Computed values

Task: estimate the HSE result for NaCl-type YAs (relaxed using the r2SCAN functional).
Answer: G/A (ballistic) across (001) 0.0572 ×10¹⁵ S/m², G/A (ballistic) across (110) 0.0584 ×10¹⁵ S/m² and G/A (ballistic) across (111) 0.0592 ×10¹⁵ S/m²

Q: What does GGA-PBEsol give for KGa [Pnma] (r2SCAN-optimized geometry with lattice parameters b < c < a)?
A: The G/A (ballistic) across (001) is 0.0579 ×10¹⁵ S/m², the G/A (ballistic) across (100) is 0.0516 ×10¹⁵ S/m², the G/A (ballistic) across (010) is 0.273 ×10¹⁵ S/m², the G/A (ballistic) across (110) is 0.251 ×10¹⁵ S/m², the G/A (ballistic) across (101) is 0.0586 ×10¹⁵ S/m² and the G/A (ballistic) across (011) is 0.226 ×10¹⁵ S/m².

Q: What does GGA-PBEsol give for Lu5Pt3 [P63/mcm] (relaxed using the r2SCAN functional)?
A: The G/A (ballistic) across (0001) is 0.500 ×10¹⁵ S/m², the G/A (ballistic) across (10-10) is 0.323 ×10¹⁵ S/m², the G/A (ballistic) across (11-20) is 0.324 ×10¹⁵ S/m² and the G/A (ballistic) across (10-11) is 0.444 ×10¹⁵ S/m².

Q: What does r²SCAN give for NbRh [P2/m] (remark: not checked against measurements; the lattice has imaginary phonons at 295 K in one or more functionals)?
A: The G/A (ballistic) across (001) is 0.756 ×10¹⁵ S/m², the G/A (ballistic) across (100) is 1.01 ×10¹⁵ S/m², the G/A (ballistic) across (010) is 1.02 ×10¹⁵ S/m², the G/A (ballistic) across (110) is 1.08 ×10¹⁵ S/m², the G/A (ballistic) across (101) is 0.886 ×10¹⁵ S/m² and the G/A (ballistic) across (011) is 1.00 ×10¹⁵ S/m².

Task: estimate the r²SCAN result for Au3Cd5 [I4/mcm] (relaxed using the r2SCAN functional).
Answer: G/A (ballistic) across (001) 0.356 ×10¹⁵ S/m², G/A (ballistic) across (100) 0.334 ×10¹⁵ S/m², G/A (ballistic) across (110) 0.308 ×10¹⁵ S/m², G/A (ballistic) across (101) 0.341 ×10¹⁵ S/m² and G/A (ballistic) across (111) 0.341 ×10¹⁵ S/m²

Q: What does r²SCAN give for ScRuP [P-62m] (relaxed using the r2SCAN functional)?
A: The G/A (ballistic) across (0001) is 0.811 ×10¹⁵ S/m², the G/A (ballistic) across (10-10) is 0.139 ×10¹⁵ S/m², the G/A (ballistic) across (11-20) is 0.138 ×10¹⁵ S/m² and the G/A (ballistic) across (10-11) is 0.688 ×10¹⁵ S/m².

Q: What does HSE give for LaAuAl [Pnma] (r2SCAN-optimized geometry with lattice parameters b < c < a)?
A: The G/A (ballistic) across (111) is 0.417 ×10¹⁵ S/m².

Task: estimate the r²SCAN with spin–orbit coupling result for alpha-NiAs2 (r2SCAN-optimized geometry with lattice parameters a < b < c).
Answer: G/A (ballistic) across (111) 0.128 ×10¹⁵ S/m²

Q: What does HSE give for LaMgGa [P-62m] (relaxed using the r2SCAN functional) (remark: its Fermi surface is small, so slight doping could change this greatly)?
A: The G/A (ballistic) across (0001) is 0.0547 ×10¹⁵ S/m², the G/A (ballistic) across (10-10) is 0.0302 ×10¹⁵ S/m², the G/A (ballistic) across (11-20) is 0.0304 ×10¹⁵ S/m² and the G/A (ballistic) across (10-11) is 0.0493 ×10¹⁵ S/m².

Q: What does r²SCAN with spin–orbit coupling give for hexagonal Laves phase ScOs2 (remark: not checked against measurements)?
A: The G/A (ballistic) across (0001) is 0.808 ×10¹⁵ S/m², the G/A (ballistic) across (10-10) is 0.417 ×10¹⁵ S/m², the G/A (ballistic) across (11-20) is 0.423 ×10¹⁵ S/m², the G/A (ballistic) across (10-11) is 0.588 ×10¹⁵ S/m² and the ⟨G/A⟩ in the ballistic limit, averaged over all plane normals is 0.609 ×10¹⁵ S/m².

Task: estimate the r²SCAN result for B19 MoIr [Pmma] (structure optimized with r2SCAN, axes chosen so that c > a > b).
Answer: G/A (ballistic) across (001) 0.895 ×10¹⁵ S/m², G/A (ballistic) across (100) 1.10 ×10¹⁵ S/m², G/A (ballistic) across (010) 1.14 ×10¹⁵ S/m², G/A (ballistic) across (110) 1.18 ×10¹⁵ S/m², G/A (ballistic) across (101) 1.05 ×10¹⁵ S/m² and G/A (ballistic) across (011) 1.11 ×10¹⁵ S/m²

Task: estimate the r²SCAN result for Sc6Pb5 [Ibam] (r2SCAN cell and atomic positions, with b > a > c).
Answer: G/A (ballistic) across (111) 0.176 ×10¹⁵ S/m²